First-principles data

With DFT-PBEsol, we obtain for monoclinic ordered Ga0.75In0.25N (Cm, #8) an orientationally averaged effective hole mass (harmonic average) of 0.325 m0.
Calculations on In2NSb (R3m) (-1.5% uniaxial strain along [11-20]) with DFT-r2SCAN yield a D(E) averaged from about 0.2 eV below to about 0.2 eV above EF of 0.297 states/eV per atom, a strain energy of 0.972 meV atom⁻¹ and an applied uniaxial stress (σ > 0 for tension) of -0.863 GPa.